orthorhombic V2RuIr in Cmcm by r2SCAN -> g(E_F) 0.46 per eV per atom